Simulation summary

With MACE-MPA-0 (machine-learned potential), we obtain for the WMo2(0 1 0) surface (Fmmm, #69) (4.4 Å film) a surface energy per unit area of 2.71 J/m^2.
Calculations on the rutile HfO2(0 0 1) surface (9.6 Å film) with r2SCAN yield a surface energy per unit area of 1.95 J/m^2.
Calculations on the Si2CGe(11-20) surface (P3m1, #156) (5.2 Å film) with optB88-vdW (remark: doubtful: it includes the strain energy of another functional's geometry) yield a surface energy per unit area of 0.74 J/m^2.
Calculations on the CaMnSi(1 0 0) surface (P4/nmm, #129) (3.9 Å film) with PBEsol yield a surface energy per unit area of 1.34 J/m^2.